{"formula": "orthorhombic ScCu2AlGa2", "sg": "Cccm, no. 66", "xc": "r2SCAN+SOC", "remark": "doubtful: the cell and its end members may not have kept one structure", "ΔH_mix relative to ScCu2Al3 (P6/mmm) and ScCu2Ga3 (P6/mmm) [meV atom⁻¹]": -14.15}